{"formula": "V3W3Cr2", "sg": "Immm", "case": "(010) surface, 10.7 Å film", "xc": "GAM", "workfunction [eV]": 4.64}
{"formula": "Mg3RhAg2", "case": "film, in (101) orientation,, about 9 Å thick, orientation given in the ordered crystal's axes, with zinc in place of the outermost silver", "xc": "DFT-HSE06", "remark": "doubtful", "near-Fermi-level density of states (DOS, window half-width ≈ 0.2 eV) [states/eV per atom]": 0.269}
{"formula": "TiAl3-type Pd3In", "sg": "I4/mmm", "case": "substitutional Pb impurity at the In site, on 1 of 8 sublattice sites", "xc": "SG4", "remark": "doubtful: it includes the strain energy of another functional's geometry", "substitution energy [eV]": 0.71}
{"formula": "(001) SrIr4Ga2Ge4 surface", "sg": "I-42m", "case": "thickness t = 4.5 Å", "xc": "DFT (LDA)", "near-Fermi-level density of states (DOS, window half-width ≈ 0.2 eV) [states/eV per atom]": 0.920}
{"formula": "TaNbVC2", "sg": "R3m", "case": "substitutional B impurity at the C site (next to 3 Ta and 3 V), on 1 of 14 sublattice sites", "xc": "PET-OMat-S (machine-learned potential)", "substitution energy [eV]": 0.32}
{"formula": "(110) Co5GeSi4 surface", "sg": "P4/m", "case": "thickness t = 18.1 Å", "xc": "DFT-PBEsol", "specific surface energy [J/m2]": 1.08}
{"formula": "(110) Hf3MoRu2 surface", "sg": "P4/mmm", "case": "thickness t = 9.1 Å", "xc": "DFT-PBEsol", "near-Fermi-level density of states (DOS, window half-width ≈ 0.2 eV) [states/eV per atom]": 1.077}
{"formula": "Ca2Rh3As", "sg": "R-3m", "case": "neutral As vacancy, 24-atom cell, from the pure elements", "xc": "r2SCAN+D3(BJ)-ATM", "energy of formation [eV]": 4.15}
{"formula": "(100) ScAu3 surface", "sg": "Pmmn", "case": "thickness t = 7.2 Å", "xc": "DFT (LDA)", "remark": "doubtful: it includes the strain energy of another functional's geometry", "specific surface energy [J/m2]": 1.36}
{"formula": "(001) Pt4Cu5 surface", "sg": "I4/mmm", "case": "thickness t = 3.8 Å", "xc": "DFT-HSE06", "remark": "doubtful: it includes the strain energy of another functional's geometry", "specific surface energy [J/m2]": 1.78}
{"formula": "PrCrO4", "sg": "I41/amd", "case": "(100) surface, 3.6 Å film", "xc": "DFT-PBEsol", "specific surface energy [J/m2]": 0.55}
{"formula": "HfZrPdS6", "sg": "P1", "xc": "PET-MAD-S 1.6 (machine-learned potential)", "E_form [eV atom⁻¹]": -1.23}
{"formula": "LuCuAs2", "sg": "P4/nmm", "xc": "DFT-r2SCAN", "cell volume per atom [A^3/atom]": 17.9}
{"formula": "2H-VSe2", "case": "nanosheet, layer count 3", "xc": "HSE03", "largest atomic spin magnetic moment [μB]": 1.345}
{"formula": "La2Au2Ga", "sg": "P4/mbm", "xc": "r2SCAN+SOC", "near-Fermi-level density of states (DOS, window half-width ≈ 0.2 eV) [states/eV per atom]": 0.650}
{"formula": "In3Ga3N4As2", "sg": "P3m1", "case": "substitutional Sn impurity at the Ga site (site 2 of 3), on 1 of 9 sublattice sites", "xc": "DFT-HSE06", "near-Fermi-level density of states (DOS, window half-width ≈ 0.4 eV) [states/eV per atom]": 0.126}
{"formula": "Sc6Sn2N", "sg": "Fm-3m", "xc": "DFT (LDA)", "remark": "doubtful: it includes the strain energy of another functional's geometry", "E_form [eV atom⁻¹]": -1.00}
{"formula": "Cd4HgS4Se", "sg": "Imm2", "xc": "Stillinger-Weber (force field)", "remark": "without LO-TO splitting", "highest-frequency Γ mode without LO–TO splitting [1/cm]": 379}
{"formula": "BaMnFeP2", "case": "film, in (100) orientation,, slab thickness of about 8 Å", "xc": "vdW-DF2", "workfunction [eV]": 3.47}
{"formula": "SnPtTa4S12", "sg": "P-1", "xc": "HSE06+D3(BJ)", "remark": "doubtful: it includes the strain energy of another functional's geometry", "E_form [eV atom⁻¹]": -0.98}
{"formula": "Y4Ag3Ga", "sg": "R-3m", "case": "neutral Ag vacancy (site 1 of 2), 32-atom cell", "xc": "DFT-r2SCAN", "mean outward displacement of first-shell atoms from the defect site [angstrom]": -0.022, "maximum displacement of a host atom from its unrelaxed position [angstrom]": 0.040}
{"formula": "(100) ZrAu2 surface", "sg": "I4/mmm", "case": "thickness t = 3.5 Å", "xc": "DFT-PBEsol", "workfunction [eV]": 4.69}
{"formula": "(110) RuRh3 surface", "sg": "P4/mmm", "case": "thickness t = 3.8 Å", "xc": "DFT-r2SCAN", "mean nearest-neighbour (NN) spacing [angstrom]": 2.520, "slab thickness between the outermost nuclei [angstrom]": 1.817, "smallest interatomic separation [angstrom]": 2.423}
{"formula": "Ag8Ga", "sg": "I4/mmm", "case": "(100) surface, 8.5 Å film", "xc": "DFT-PBEsol", "near-Fermi-level density of states (DOS, window half-width ≈ 0.2 eV) [states/eV per atom]": 0.326}
{"formula": "2H-BaNiO3", "sg": "P63/mmc", "case": "substitutional Cd impurity at the Ni site, on 1 of 6 sublattice sites", "xc": "DFT-PBEsol", "remark": "doubtful: the moment doesn't fit the electron count, so bands are partly filled on this k-mesh", "total spin moment per cell [μB]": 1.851, "largest atomic spin magnetic moment [μB]": 0.173}
{"formula": "WAl5", "sg": "P6322", "xc": "rev-vdW-DF2", "near-Fermi-level density of states (DOS, window half-width ≈ 0.4 eV) [states/eV per atom]": 0.190}
{"formula": "Co4PtNi2", "sg": "R3m", "case": "(11-20) surface, 6.4 Å film", "xc": "EV93", "magnetic moment per atom [Bohr magnetons per atom]": 1.30}
{"formula": "(10-11) Ag2Cu2In surface", "sg": "R-3m", "case": "thickness t = 5.0 Å", "xc": "r2SCAN+D3(BJ)-ATM", "calculated band gap Eg [eV]": 0.00}
{"formula": "TaCo2Cu", "sg": "P4/mmm", "case": "substitutional Sc impurity at the Ta site, on 1 of 8 sublattice sites", "xc": "DFT-r2SCAN", "cell length a [angstrom]": 3.787, "length of lattice vector c [angstrom]": 3.369, "average nearest-neighbor distance at the 12-coordinate dopant site [angstrom]": 2.615, "ΔV_atom/V_atom [%]": 0.298}
{"formula": "Cd4SeS3", "sg": "Amm2", "xc": "DFT-PBEsol", "E_form [eV atom⁻¹]": -0.60}
{"formula": "(110) CaY2Au3 surface", "sg": "P4/mmm", "case": "thickness t = 10.1 Å", "xc": "optB88-vdW", "near-Fermi-level density of states (DOS, window half-width ≈ 0.2 eV) [states/eV per atom]": 0.676}
{"formula": "Ca2MgZn4Al3", "sg": "P-4m2", "case": "neutral Zn-on-Al antisite defect (5-fold site), 30-atom supercell, referenced to the pure elements", "xc": "MS0", "remark": "doubtful: it includes the strain energy of another functional's geometry", "energy of formation [eV]": 0.02}